the Zr-Au compound Zr<sub>7</sub>Au in P4/mmm was studied in LDA, where its density of electronic states g(E) within roughly 0.2 eV on either side of the Fermi level equals 1.270 states/eV per atom.
Within LDA, the yttrium gold nickel germanide YAuNiGe<sub>2</sub> in I-4m2 is found to have a density of electronic states g(E) within roughly 0.2 eV on either side of the Fermi level of 0.415 states/eV per atom.
Cd<sub>3</sub>Sn<sub>2</sub>Se<sub>2</sub>Te<sub>3</sub> in R3m (on the lattice of Sn2Ge3Se2Te3) was studied in r²SCAN, where its density of electronic states g(E) within roughly 0.2 eV on either side of the Fermi level equals 0.136 states/eV per atom.
Au2AgIn2Sn in P-4m2 (-2.25% biaxial strain in the (001) plane) was studied in WC, where its density of electronic states g(E) within roughly 0.2 eV on either side of the Fermi level equals 0.328 states/eV per atom.
the hafnium molybdenum nitride HfMo<sub>2</sub>N<sub>2</sub> in Immm (on the lattice of HfTi2N2) was studied in GGA-PBEsol, where its density of electronic states g(E) within roughly 0.2 eV on either side of the Fermi level equals 0.446 states/eV per atom, its isotropically averaged Drude plasma energy equals 3.945 eV and its direction-averaged ρλ equals 13.82 10⁻¹⁶ Ω m².
Zr3MoSi2 in Fmm2 was studied in HSE06, where its density of electronic states g(E) within roughly 0.2 eV on either side of the Fermi level equals 0.497 states/eV per atom.
the Hf-Zr-Sn compound Hf<sub>3</sub>ZrSn<sub>2</sub> in P-4m2 was studied in HSE12s, where its density of electronic states g(E) within roughly 0.2 eV on either side of the Fermi level equals 0.590 states/eV per atom.
Within HSE06, C15 TaV2 in Fd-3m (+1.6% biaxial strain in the (111) plane) is found to have a density of electronic states g(E) within roughly 0.2 eV on either side of the Fermi level of 0.988 states/eV per atom, a strain energy of 0.529 meV/atom and an avg. in-plane stress (+ = tension) of 2.054 GPa.
the La-Ag compound LaAg<sub>5</sub> in F-43m was studied in r²SCAN, where its density of electronic states g(E) within roughly 0.2 eV on either side of the Fermi level equals 0.537 states/eV per atom.
Within r²SCAN, Na2Rh in Fm-3m (at 3 GPa) is found to have a density of electronic states g(E) within roughly 0.2 eV on either side of the Fermi level of 1.294 states/eV per atom, a mean carrier speed at the Fermi energy of 1.797 10⁵ m/s and a largest atomic spin magnetic moment of 0.000 μ_B.
Within rev-vdW-DF2, orthorhombic chromium monoboride (+3.6% shear strain between [100] and [010]) is found to have a density of electronic states g(E) within roughly 0.2 eV on either side of the Fermi level of 0.685 states/eV per atom, a mean carrier speed at the Fermi energy of 3.307 10⁵ m/s, a strain energy of 7.259 meV/atom and a τ of 7.815 GPa.
Within HSE06, the Ba-Zn compound Ba<sub>2</sub>Zn<sub>3</sub> in Immm (on the lattice of Ca2Zn3) is found to have a density of electronic states g(E) within roughly 0.2 eV on either side of the Fermi level of 0.420 states/eV per atom.
Y<sub>4</sub>P<sub>3</sub>Sb in Cmmm was studied in PBEsol+SOC, where its density of electronic states g(E) within roughly 0.2 eV on either side of the Fermi level equals 0.132 states/eV per atom.
Within r2SCAN-L, the Ca-Ti-Pt-Al compound CaTiPt<sub>2</sub>Al in I-4m2 is found to have a density of electronic states g(E) within roughly 0.2 eV on either side of the Fermi level of 0.902 states/eV per atom.
Within optB88-vdW, Zr<sub>2</sub>S<sub>2</sub>SeTe in P3m1 is found to have a density of electronic states g(E) within roughly 0.2 eV on either side of the Fermi level of 0.267 states/eV per atom.
Within r²SCAN, the barium gold thallium oxide Ba<sub>2</sub>AuTlO<sub>4</sub> in P4/mmm is found to have a density of electronic states g(E) within roughly 0.2 eV on either side of the Fermi level of 0.032 states/eV per atom.
Within GGA-PBEsol, CuAsS in Pmn2<sub>1</sub> (on the lattice of NiAsS) is found to have a density of electronic states g(E) within roughly 0.2 eV on either side of the Fermi level of 0.372 states/eV per atom, an isotropically averaged Drude plasma energy of 4.113 eV and a direction-averaged ρλ of 16.33 10⁻¹⁶ Ω m².
the cadmium actinium oxide CdAc<sub>2</sub>O<sub>4</sub> in I4/mmm (on the lattice of MgAc2O4) was studied in SCAN, where its density of electronic states g(E) within roughly 0.2 eV on either side of the Fermi level equals 0.058 states/eV per atom.
the Hf-Zr-Ru compound HfZr<sub>2</sub>Ru<sub>3</sub> in P4/mmm (-4.5% uniaxial strain along [001], other dimensions held) was studied in LDA, where its density of electronic states g(E) within roughly 0.2 eV on either side of the Fermi level equals 0.328 states/eV per atom.
Within optB86b-vdW, the ruthenium arsenide Ru<sub>3</sub>As<sub>2</sub> in P-3m1 is found to have a density of electronic states g(E) within roughly 0.2 eV on either side of the Fermi level of 0.684 states/eV per atom.
the V-W compound V<sub>3</sub>W<sub>5</sub> in Im-3m was studied in HSE06, where its density of electronic states g(E) within roughly 0.2 eV on either side of the Fermi level equals 0.525 states/eV per atom.
the Ba-Zn-Ag compound BaZnAg<sub>3</sub> in I4mm was studied in LDA, where its density of electronic states g(E) within roughly 0.2 eV on either side of the Fermi level equals 0.400 states/eV per atom.
the Hf-Cu compound Hf<sub>5</sub>Cu in P4/mmm was studied in optB88-vdW, where its density of electronic states g(E) within roughly 0.2 eV on either side of the Fermi level equals 1.136 states/eV per atom.
Within rev-vdW-DF2, the W-Ru compound W<sub>4</sub>Ru in I4/mmm is found to have a density of electronic states g(E) within roughly 0.2 eV on either side of the Fermi level of 1.145 states/eV per atom.
HfZrCu2 in P4mm (on the lattice of HfZrAg2) was studied in optB88-vdW, where its density of electronic states g(E) within roughly 0.2 eV on either side of the Fermi level equals 0.652 states/eV per atom and its mean carrier speed at the Fermi energy equals 4.114 10⁵ m/s.
Within GGA-PBEsol, the Mg-Ni-Ir compound Mg<sub>2</sub>NiIr in Fm-3m is found to have a density of electronic states g(E) within roughly 0.2 eV on either side of the Fermi level of 0.413 states/eV per atom, a mean carrier speed at the Fermi energy of 6.343 10⁵ m/s, a Voigt–Reuss–Hill shear modulus of 57.94 GPa, a Hill-averaged Young's modulus of 150.9 GPa, a single-crystal elastic constant C11 of 164.1 GPa and a single-crystal elastic constant C12 of 108.5 GPa.
Within GGA-PBEsol, the Nb-Mo compound Nb<sub>3</sub>Mo<sub>5</sub> in P-4m2 is found to have a density of electronic states g(E) within roughly 0.2 eV on either side of the Fermi level of 0.544 states/eV per atom, a Voigt–Reuss–Hill shear modulus of 98.14 GPa, a Hill-averaged Young's modulus of 259.6 GPa, a single-crystal elastic constant C11 of 368.1 GPa, a single-crystal elastic constant C12 of 211.8 GPa and a single-crystal elastic constant C13 of 151.2 GPa.
scandium monosilicide (ScSi) in Pnma was studied in r²SCAN, where its density of electronic states g(E) within roughly 0.2 eV on either side of the Fermi level equals 0.456 states/eV per atom, its Voigt–Reuss–Hill shear modulus equals 79.69 GPa, its Hill-averaged Young's modulus equals 191.4 GPa, its VRH Poisson's ratio equals 0.201, its polycrystalline longitudinal elastic wave velocity v<sub>l</sub> equals 7.976 km/s and its transverse elastic wave velocity in the polycrystal equals 4.878 km/s.
W2IrNi in Pmm2 (+1.5% uniaxial strain along [100]) was studied in HSE12s, where its density of electronic states g(E) within roughly 0.2 eV on either side of the Fermi level equals 0.493 states/eV per atom, its mean carrier speed at the Fermi energy equals 5.369 10⁵ m/s, its strain energy equals 4.459 meV/atom and its uniaxial stress (+ tensile, − compressive) equals 6.794 GPa.
YCaSbS in R3m was studied in r²SCAN, where its density of electronic states g(E) within roughly 0.2 eV on either side of the Fermi level equals 0.044 states/eV per atom.
the Au-Ag-Sn compound Au<sub>2</sub>AgSn in Pm (on the lattice of Au2InSn) was studied in HSEsol, where its density of electronic states g(E) within roughly 0.2 eV on either side of the Fermi level equals 0.314 states/eV per atom and its mean carrier speed at the Fermi energy equals 9.982 10⁵ m/s.
Within LDA+SOC, the Pt-Mg compound Pt<sub>5</sub>Mg in P4/mmm (on the lattice of Pt5Ag) is found to have a density of electronic states g(E) within roughly 0.2 eV on either side of the Fermi level of 1.160 states/eV per atom.